Calculations on AgMg₂GaS₄ (I4̄2m, #121) with TASK yield a computed min. direct gap minus E_g (TASK mGGA) of 0.12 eV. Calculations on InGeTe₃ (P3̄1m, #162) with TASK yield a computed min. direct gap minus E_g (TASK mGGA) of 0.23 eV. Calculations on BeB₂C₂ (Pmmn, #59) with TASK yield a computed min. direct gap minus E_g (TASK mGGA) of 0.63 eV. With TASK, we obtain for MgAl₂SiN₄ (Pmn2₁, #31) a computed min. direct gap minus E_g (TASK mGGA) of 0.16 eV. Calculations on NaGaO₂ (Pna2₁, #33) with TASK yield a computed min. direct gap minus E_g (TASK mGGA) of 0.00 eV. With TASK, we obtain for CaGa₂Sb₂O₇ (R32, #155) a computed min. direct gap minus E_g (TASK mGGA) of 0.17 eV. With TASK, we obtain for Sc₂O₂S (P6₃/mmc, #194) a computed min. direct gap minus E_g (TASK mGGA) of 0.73 eV. Calculations on In₃PTe₃ (Pmn2₁, #31) with TASK yield a computed min. direct gap minus E_g (TASK mGGA) of 0.00 eV. With TASK, we obtain for Sr₃Ga₂O₆ (I4/mmm, #139) a computed min. direct gap minus E_g (TASK mGGA) of 0.80 eV. Calculations on Hg₃BeSe₄ (I4̄2m, #121) with TASK yield a computed min. direct gap minus E_g (TASK mGGA) of 0.00 eV. Calculations on Ca₂PtN₂ (I4/mmm, #139) with TASK yield a computed min. direct gap minus E_g (TASK mGGA) of 0.18 eV. With TASK, we obtain for Rb₂Li₂GeO₄ (P1̄, #2) a computed min. direct gap minus E_g (TASK mGGA) of 0.09 eV. Calculations on Cd₄ZnTe₅ (R3m, #160) with TASK yield a computed min. direct gap minus E_g (TASK mGGA) of 0.00 eV. Calculations on Ca4GeN4 (P-1) with TASK yield a computed min. direct gap minus E_g (TASK mGGA) of 0.01 eV. With TASK, we obtain for beta-Li₃AsO₄ a computed min. direct gap minus E_g (TASK mGGA) of 0.11 eV. Calculations on Mg₃Se₂S (Cc, #9) with TASK yield a computed min. direct gap minus E_g (TASK mGGA) of 0.03 eV.